compound  symmetry  system  functional  remark  ε(0)  observed
trigonal arsenic(III) oxide (As$_2$O$_3$)  P31c, no. 159  under 2.5 GPa pressure  r²SCAN  -  9.9  As2O3 (senarmontite type, Fd-3m) at ambient pressure: static permittivity 3.3
rhombohedral Na$_2$TaBiO$_6$  R3, no. 146  under biaxial strain of -1.6% in the (0001) plane  r²SCAN  -  29.2  -
monoclinic CaMg$_5$Se$_6$  C2/m, no. 12  under biaxial strain of +0.5% in the (100) plane  PBEsol  -  18.0  -
tetragonal ordered Rb$_{0.5}$Na$_{0.5}$MgAs  P4mm, no. 99  -  PBEsol  doubtful  14.8  -
triclinic GaB$_4$As$_3$PSb  P1, no. 1  -2.4% uniaxial deformation along [100], cell otherwise fixed  r²SCAN  -  10.8  -
cubic CsBaIrH$_6$  F$\bar{4}$3m, no. 216  -  r²SCAN  -  9.4  -
orthorhombic ordered Rb$_{0.5}$Li$_{0.5}$Br  Immm, no. 71  under 1.5 GPa pressure  PBEsol  -  6.5  -
rhombohedral Ga$_3$Al$_4$P$_3$As$_4$  R3m, no. 160  -  PBEsol  doubtful  12.4  -